CsVO(OH)2 [Cmcm] / r²SCAN+U+rVV10 / atomic volume: 12 Å3/atom
MnNa₂Cl₆ [P2₁/c] / r²SCAN+U / atomic volume: 23 Å3/atom
Fe₃F₈ [Cmmm] / r²SCAN+U / atomic volume: 13 Å3/atom
LiCrVF6 [P42nm] / r²SCAN+rVV10 / atomic volume: 11 Å3/atom